Calculated properties

| Compound | Case | Functional | Remark | Initial-state In 1s binding-energy shift (relative to its element's mean in the defect-free film) [eV] | Initial-state In 1s binding-energy shift (relative to the same atom without the defect) [eV] |
|---|---|---|---|---|---|
| amorphous In-Ga-Zn-O (In:Ga:Zn = 2:1:1) | In atom (bonded to 6 O; 3.12 Å from the defect) at an O vacancy (charge +2; the missing O was bonded to 2 In and 1 Ga; nearest metals In at 2.0 Å, In at 2.3 Å, Ga at 2.5 Å, In at 3.1 Å and In at 3.4 Å) | r2SCAN | not checked against measurements; a learned potential made the glass; includes a lasting rearrangement of the glass; without the cell's charged background, about 0.2 eV higher per unit of positive charge; with the core hole its sign may differ | 0.41 | 0.05 |
| low-density a-InGaZnO₄ model with ρ = 4.75 g·cm⁻³ | In atom (with a share of the trapped electrons; neighbours O at 2.14, 2.22 and 2.27 Å; nearest metal Ga at 3.00 Å; 1.71 Å from the defect) at an O vacancy holding one H (charge -1; as H on metal; the missing O was bonded to 2 In, 1 Ga and 1 Zn; nearest metals In at 1.7 Å, Ga at 2.0 Å, In at 2.4 Å, Zn at 2.7 Å and Zn at 3.4 Å) | r2SCAN | not checked against measurements; a learned potential made the glass; it may ionize in a larger cell; metals trap two of the electrons, and in HSE06 such forms are almost never as stable as charge +1; without the cell's charged background, about 0.2 eV higher per unit of positive charge; with the core hole its sign may differ | 0.24 | -0.17 |